Simulation summary

LDA predicts that rock-salt MgS (Fm-3m) (+1% biaxial strain in the (001) plane) has a static dielectric constant κ of 14.9. In the lab, unstrained MgS (rock salt, Fm-3m) shows a static permittivity of 11.
PBE predicts that zinc-blende GaP (F-43m) (-2% biaxial strain in the (001) plane) has a static dielectric constant κ of 12.6. Experiment gives unstrained GaP (cubic, F-43m) a static permittivity of 11.11.